Simulation summary

DD-PBE0 on HSE06 geometries gives the Al-Ta pair (Al_{Hf}–Ta_{Hf}) in ZrHfO4 (space group #7) (polar orthorhombic phase, Hf and Zr in alternate (001) planes, charge -1, spin 1/2, about C1 symmetry, nucleus: Ta with 7 O at 1.97 to 2.34 Å, part of the defect and with the most spin) (remark: transition-metal guests' couplings missed their lab check; much of the isotropic part may be the PAW potential's error; the PAW potential made test molecules' isotropic parts too large; the orbital term is left out, and may be large; the isotropic part lacks core polarization) an isotropic ¹⁸¹Ta hyperfine coupling a of -533 MHz.